1. In2GeSiO7 (space group Cm, no. 8), +0.75% isotropic strain within the (100) plane: MACE-MPA-0 (machine-learned potential) (remark: without LO-TO splitting) maximum zone-center phonon frequency (no LO-TO splitting) 1006 cm-1
2. NiCaO2 (space group R-3m, no. 166): MACE-MPA-0 (machine-learned potential) (remark: without LO-TO splitting) maximum zone-center phonon frequency (no LO-TO splitting) 517 cm-1
3. Zn4CdAu2Co (space group R-3m, no. 166): MACE-MPA-0 (machine-learned potential) (remark: without LO-TO splitting) maximum zone-center phonon frequency (no LO-TO splitting) 179 cm-1
4. AlBiSb2 (space group P-4m2, no. 115): PBE (remark: without LO-TO splitting) maximum zone-center phonon frequency (no LO-TO splitting) 277 cm-1
5. Zr2SSe3 (space group P3m1): PBE+D3(BJ) (remark: without LO-TO splitting) maximum zone-center phonon frequency (no LO-TO splitting) 311 cm-1
6. TaMg7 (space group Fm-3m, no. 225): EAM (force field) (remark: without LO-TO splitting) maximum zone-center phonon frequency (no LO-TO splitting) 294 cm-1
7. Ga2PAs (space group P3m1, no. 156), biaxially strained by +2.4% in the (0001) plane, cell otherwise fixed: PBEsol (remark: without LO-TO splitting) maximum zone-center phonon frequency (no LO-TO splitting) 336 cm-1
8. AuCaAs (space group P6_3/mmc, no. 194): r2SCAN (remark: without LO-TO splitting) maximum zone-center phonon frequency (no LO-TO splitting) 216 cm-1